[PET-OMat-S (machine-learned potential)] Zn2Pb3S3Se2 (R-3m): elastic stiffness constant C11 = 58.05 GPa, elastic stiffness constant C12 = 63.81 GPa, elastic stiffness constant C13 = 43.91 GPa, elastic stiffness constant C33 = 94.37 GPa, elastic stiffness constant C44 = 17.95 GPa